DFT results

- Fe4TeS7 (R3, no. 146): PET-OMat-S (machine-learned potential) shear sound speed (polycrystalline) 4.576 km/s, Debye temperature from elastic constants 622.4 K
- Na4SeSO8 (F222, no. 22): MACE-MPA-0 (machine-learned potential) shear sound speed (polycrystalline) 2.686 km/s, Debye temperature from elastic constants 369.2 K
- Li4SiGeO6 (Cm, no. 8): MACE-MPA-0 (machine-learned potential) shear sound speed (polycrystalline) 4.002 km/s, Debye temperature from elastic constants 600.0 K
- Cd3ZnTe3Se (R3m): SevenNet-0 (machine-learned potential) shear sound speed (polycrystalline) 1.338 km/s, Debye temperature from elastic constants 140.2 K
- InGaAlN3 (Cm, no. 8): DFT-PBEsol shear sound speed (polycrystalline) 3.925 km/s, Debye temperature from elastic constants 564.8 K
- Sn3PbGe4Si4 (Cm, no. 8): MACE-MPA-0 (machine-learned potential) shear sound speed (polycrystalline) 2.137 km/s, Debye temperature from elastic constants 239.8 K
- Cu4MnCdSn2S8 (Amm2, no. 38): PET-OMat-S (machine-learned potential) shear sound speed (polycrystalline) 2.313 km/s, Debye temperature from elastic constants 279.5 K
- Y2GeSiO7 (Cm): DFT-PBEsol shear sound speed (polycrystalline) 3.440 km/s, Debye temperature from elastic constants 482.6 K